| compound | symmetry | case | functional | remark | result |
|---|---|---|---|---|---|
| tetragonal BaPd2As2 | I4/mmm | r2SCAN structure | DFT-r2SCAN | - | ρ₀λ product along a (constant mean free path approximation) 14.6 ×10⁻¹⁶ Ω m²; ρλ along the c axis at constant λ 48.2 ×10⁻¹⁶ Ω m²; ρλ product (constant mean free path, from the direction-averaged conductivity) 19.0 ×10⁻¹⁶ Ω m² |
| monoclinic InGaZnO4 (IGZO) | P2/m | defect pair of a Sn atom occupying a Ga lattice site and a N atom occupying an O lattice site, Ga and Zn ordered in rows, charge +1, spin 1/2, on the O site with 2 Ga and 2 Zn at a mean 2.03 Å, about C1 symmetry, nucleus: O with 1 Zn at 1.99 Å and 3 In at 2.16 to 2.17 Å, 2.89 Å from the atom with the most spin | DFT-HSE06 | - | isotropic part of the ¹⁷O hyperfine tensor -9.59 MHz; ¹⁷O dipolar hyperfine coupling T (A∥ = a_iso + 2T) -5.39 MHz; eQV_zz/h at the ¹⁷O nucleus 0.45 MHz; quadrupolar asymmetry parameter η_Q 0.79; spin density integrated over the atom's Voronoi cell 0.029 electrons; N_s↑ − N_s↓ in the atom's PAW sphere 0.001 electrons |
| amorphous oxide with a metal composition of In:Ga:Zn = 3:1:2 | - | O atom (bonded to 3 In and 1 Zn; 2.59 Å from the defect) at an O vacancy (charge 0; the missing O was bonded to 3 In; nearest metals In at 1.3 Å, In at 1.9 Å, In at 2.6 Å, In at 3.6 Å and Zn at 3.8 Å) | DFT-r2SCAN | such values missed their lab check; a learned potential made the glass | ¹⁷O quadrupole coupling constant (C_Q) -2.45 MHz; η_Q 0.72 |
| hydroxylated monoclinic ZrO2(-111), with 4.5 bridging OH per nm² | - | reaction O-H* + Ru(EtCp)2 → O-Ru(EtCp)* + EtCpH (Ru(EtCp)2 = bis(ethylcyclopentadienyl)ruthenium) at a full inhibitor layer of ethanol (bound by EtOH + OH* → C2H5O* + H2O; 4.5 per nm²), less one molecule per cell,, 1.33 nm² cell | ωB97M-V//r2SCAN+rVV10 | not checked against measurements | transition-state energy relative to the separated reactants 1.74 eV; E_a from the adsorbed state 2.80 eV; ΔE_TS, inhibited minus uninhibited surface, each at its best site 0.73 eV; reaction energy with the products still adsorbed, referenced to the separated reactants 1.14 eV; ΔE, separated reactants → separated products 2.15 eV |
| elementary step BH2N(C(CH3)(NCH(CH3)2))(CH(CH3)2)* → BHN(C(CH3)(NCH(CH3)2))(CH(CH3)2)* + H* over Co(0001) | - | - | harmonic transition-state theory on r2SCAN+rVV10//rev-vdW-DF2 | the same calculation in rev-vdW-DF2 missed its lab check on barriers; its magnetic state may differ from rev-vdW-DF2's | log₁₀ of the forward rate constant k_f (s⁻¹) at 200 °C 7.7; log₁₀ of the forward rate constant k_f (s⁻¹) at 300 °C 8.5; log₁₀ of the forward rate constant k_f (s⁻¹) at 400 °C 9.1; log10 of the reverse rate constant in s⁻¹ at 300 °C, per site at unit coverages 7.7; log10 of the reaction probability per incident gas molecule at 300 °C 0.0 |
| Al in place of one Ti atom 2.2 Å below the TiN(100) surface | - | - | BEEF-vdW on rescaled rev-vdW-DF2 geometries | the same calculation in rev-vdW-DF2 missed its lab check on pure metals | energy to replace one titanium atom with aluminum using the elemental solids as reservoirs 1.63 eV; energy of segregation from the corresponding site 4.2 Å deep to this site (negative if favorable) 0.09 eV |
| (001) silicon with HfO2 over an interlayer of SiO2 | - | O atom (bonded to 2 Si at 1.61 to 1.64 Å with an angle of 125°; 2.4 Å into the amorphous SiO2 from the SiO2/HfO2 interface nearest the channel's lower face) in a stack | DFT-HSE06 | one small model of the interface | ground-state intrinsic atomic orbital (IAO) charge on the oxygen atom -0.92 e |
| the gas-phase dissociative ionization e⁻ + GeH2(NMe2) → GeH2 + NMe2⁺ + 2 e⁻ | - | - | PBE0-D3(BJ)//ωB97X-D3(BJ) | not checked against measurements; a ground state's spin is unsure; the ion is taken intact, though it has a lower isomer | minimum energy thermochemically required for the reaction at 0 K 10.81 eV |
| Ir(MeCp)(chd) adsorbed on Ir(111) | - | chd: 1,3-cyclohexadiene | rev-vdW-DF2 | - | nearest surface Ir distance from adsorbate C 2.12 angstrom; d_max(Ir-C) within the adsorbate 2.42 angstrom; maximum C-C bond length within the adsorbate 1.54 angstrom; intra-adsorbate Ir–H bond length 1.84 angstrom; intra-adsorbate C–H bond length 1.25 angstrom |
| CH2C(CH)N adsorbed on Si-terminated hexagonal MoSi2(10-11) | - | - | RPBE//rev-vdW-DF2 | the same calculation in rev-vdW-DF2 missed its lab check | formation energy w.r.t. CH4(g) + NH3(g) + H2(g) 4.40 eV |
| cubic scandia | - | Zr atom occupying a Sc lattice site, in its lowest form at each charge | DFT-r2SCAN | not checked against measurements | (+/−) CTL above the VBM 4.38 eV; pressure coefficient of the (+1/-1) transition level relative to the valence band maximum 13 meV/GPa; d[E_C − ε(+1/-1)]/dP -5 meV/GPa |
| OH-terminated α-cristobalite SiO2(101) with 4.9 single Si-OH groups per nm² | - | band of the Si-O stretch of OH bonded to Hf and Si (mixed with the motion of the slab's own bonds; one mode per cell) at the reacting site after the step O-HfCl3* + H2O → O-HfCl2(OH)* + HCl (earlier: HfCl4 binds at O-H and loses Cl as HCl), 1.6 nm² cell | r2SCAN+rVV10 | the product may have lower forms | mean bond distance of the stretching bonds 1.676 angstrom; axial component of the bond's Cartesian interatomic force constant 18.8 eV/Å²; proportion of the band due to the named motion 44 % |
| pristine GaN (10-10) facet | - | surface Ga atom (bonded to 4 N, and to Mo of the adsorbate; 1.2 Å below the adsorbate-free surface's top heavy atom) beside the adsorbed product of the step MoO2Cl2 → MoO2Cl* + Cl*, coverage 1.01 per nm² | r2SCAN ΔSCF on r2SCAN+rVV10 geometries | its lab check passed, but had no case like this; the product may have lower forms | ΔBE(Ga 2p3/2) vs. the substrate peak 0.54 eV; initial-state contribution to the Ga 2p3/2 core-level shift relative to the substrate peak 0.69 eV; Ga 2p3/2 core-level shift from the substrate line (final-state part only) -0.15 eV |
| a-Ga-Zn-O (Ga:Zn = 1:5) containing an O_i defect | - | mean over sites | HSE06 (relaxed in HSE06) | a learned potential made the glass; not checked against measurements, and a related check on crystals missed | effective correlation energy U -0.72 eV |
| wurtzite GaN with Ca on 16.7% of the cation sites and Zr on 16.7% of the cation sites | - | stress-free, one quasi-random Ga32Ca8Zr8N48 cell | r2SCAN+rVV10 | - | V per cation 25.80 Å³; c/a 1.577; u_avg (wurtzite internal parameter) 0.3861 |
| free-standing (011) slab of monoclinic (P21/c) HfO2 with 8 cation layers | - | with 1 × (O added as a peroxide) on each face per 37 Å² cell | HSE06 on r2SCAN+rVV10 geometries | not checked against measurements; the k-mesh can miss a band edge | χ (bulk CBM, two-surface average) 2.77 eV |
| an O vacancy with added N near the interface of amorphous Al2O3 on amorphous InGaZnO4 | - | 2.0 Å into the amorphous Al2O3 from interface 2 | HISS | one site in one model; not checked against measurements | energy released on binding a free N atom, with the defect in charge state 0 both before and after 5.69 eV |
| cubic HfN (hafnium mononitride) | Fm-3m | ruthenium impurity atoms dissolved, rich limits set by the pure elements or spontaneous vacancies, ignoring other compounds | RPBE on r2SCAN geometries | the same calculation in r2SCAN missed its lab check; this route is in doubt | equilibrium activation energy for diffusion by the Hf vacancy mechanism, relative to its most stable site (Hf-rich limit) 3.26 eV; equilibrium activation energy for diffusion by the Hf vacancy mechanism, relative to its most stable site (N-rich limit) 2.50 eV |
| Σ33(554)[1-10] STGB in an fcc copper bicrystal | - | - | RPBE | the same calculation in r2SCAN missed its lab check; may depend on the cell's size | grain-boundary energy, γ_GB 0.453 J/m^2 |
| gaseous AuI | - | name: gold monoiodide | B2GP-PLYP-D3(BJ)//ωB97X-D3(BJ) | not checked against measurements; includes a large, rough spin-orbit shift | vertical IP 9.03 eV; adiabatic ionisation potential (AIP) 9.03 eV |
| gas-phase dissociative electron attachment e⁻ + Ru(CO)3(CNMe) → Ru(CO)2(CNMe)⁻ + CO | - | CNMe: methyl isocyanide | B2GP-PLYP-D3(BJ)//ωB97X-D3(BJ) | not checked against measurements | minimum energy thermochemically required for the reaction at 0 K 0.57 eV |
| gas-phase reaction CH3CH2OH + SiF(OSiH3)3 → HF + Si(OSiH3)3(OCH2CH3) | - | second reactant: a molecular model of a fluoride; surface modeled: silica | transition-state theory with Eckart tunneling on PBE0-D3(BJ)//ωB97X-D3(BJ) | not checked against measurements | log10 of the high-pressure-limit rate constant (cm³ molecule⁻¹ s⁻¹) at 100 °C -27.5; log10 of the high-pressure-limit rate constant (cm³ molecule⁻¹ s⁻¹) at 200 °C -25.1; log10 of the high-pressure-limit rate constant (cm³ molecule⁻¹ s⁻¹) at 300 °C -23.5; log10 of the high-pressure-limit rate constant (cm³ molecule⁻¹ s⁻¹) at 400 °C -22.4 |
| t-phase Hf0.5Zr0.5O2 (P42/nmc) with 6.25% Ga (cation-site basis) and 1.56% compensating O vacancies (O-site basis) | - | clamped to the polar phase's (111) plane at 0% biaxial strain, in its own lowest orientation, one quasi-random Hf15Zr15Ga2O63 cell | r2SCAN+rVV10 | not checked against measurements; the tetragonal cell is distorted, and is tetragonal only on average | theoretical bandgap (counting any defect levels) 4.65 eV |
| gas-phase dissociative ionization e⁻ + InCl(NMe3) → In(NMe3)⁺ + Cl + 2 e⁻ | - | - | ωB97M-V//ωB97X-D3(BJ) | not checked against measurements | minimum energy thermochemically required for the reaction at 0 K 9.37 eV |
| wurtzite AlN alloyed with Be and Si at 25% and 25% of the cation sites, respectively | - | stress-free, one quasi-random Al24Be12Si12N48 cell | DFT-r2SCAN | - | longitudinal bulk acoustic wave velocity along the c axis, open circuit 11.45 km/s |
| 4H-SiC | P63mc | O on C's site, on the quasi-cubic site of C, net spin 1 μB at charge +1 and 0 μB at charge 0, in a metastable form at charge +1 | r2SCAN + one-dimensional multiphonon theory with HSE06 coupling | from an extrapolated curve; such values missed their lab check badly, and real capture can be far faster | hole capture cross section by direct multiphonon emission at 300 K for the defect in charge state 0 6.4e-16 cm² |
| Hf0.5Zr0.5O2 with niobium on 12.5% of its cation sites and charge-compensating vacancies on 3.12% of its cation sites, in the polar orthorhombic Pca2_1 phase | - | stress-free, one quasi-random Zr14Hf13Nb4O64 cell, single domain, axis 1 the long one and 3 along the polarization as counted from fluorite | r2SCAN+rVV10 | - | e33^clamped-ion 0.62 C/m²; e33^int -2.54 C/m²; clamped-ion component C33 of the elastic tensor 431 GPa |
| gaseous WOF4(AsH3) | - | name: (arsine)tetrafluorooxotungsten | ωB97M-V//ωB97X-D3(BJ) | - | W 5d AO contribution to the excess-electron MO (optimized anion) 71 %; F 2p AO contribution to the excess-electron MO (optimized anion) 23 %; contribution from outside the free atoms' occupied shells to the extra electron's orbital in the optimised anion 6 %; r_rms of the extra electron's orbital in the relaxed anion 1.3 angstrom |
| amorphous SiN:H network in which H makes up 20% of the atoms (Si44N62H26 cell) | - | reaction Si-H + H2O → Si-OH + H2 of one molecule with one Si-H bond, at one 1.49 Å bond picked for a low transition state, with the attacked Si bonded to 1 H and 3 N, and the leaving H to 1 Si | r2SCAN on r2SCAN+rVV10 geometries | not checked against measurements; the glass is a bond-switching model | energy of the unreacted molecule adjacent to the bond vs. the isolated molecule and guest-free glass 0.35 eV |
| gaseous NbCl4(NCO) | - | - | PBE0-D3(BJ) | - | d_min(Nb-Cl), central atom to ligand 2.268 angstrom; max. Nb-Cl bond length (central atom to ligand) 2.317 angstrom; interatomic distance between the central niobium atom and the nitrogen atom of the ligand 1.974 angstrom; intrinsic atomic orbital (IAO) charge of the central Nb atom 1.36 e; atoms-in-molecules (AIM) charge of the central Nb atom 2.50 e |
| CHCHCHCCH* → CHCCHCHC* + H* on the Si-terminated NbSi2(10-12) surface | - | - | rev-vdW-DF2 | this method missed its lab check | activation energy from the adsorbed reactant 0.85 eV |
| gas-phase reaction SiCl(CH3)3 + Si(CH3)(OSiH3)3 → Si(CH3)4 + SiCl(OSiH3)3 | - | second reactant: a molecular model of a methyl; surface modeled: a low-k organosilicate | transition-state theory with Eckart tunneling on r2SCAN-D4//ωB97X-D3(BJ) | not checked against measurements; another of the model's groups binds in the highest saddle, which may lie too low | log10 of the high-pressure-limit rate constant (cm³ molecule⁻¹ s⁻¹) at 100 °C -46.8; log10 of the high-pressure-limit rate constant (cm³ molecule⁻¹ s⁻¹) at 200 °C -40.3; log10 of the high-pressure-limit rate constant (cm³ molecule⁻¹ s⁻¹) at 300 °C -36.0; log10 of the high-pressure-limit rate constant (cm³ molecule⁻¹ s⁻¹) at 400 °C -33.0 |